First-principles data

Crystal, Space group, Theory, ΔH_f [eV/atom]
Ge1 Ni2 Sb1 Y1, I4mm, PET-OMat-S (machine-learned potential), -0.61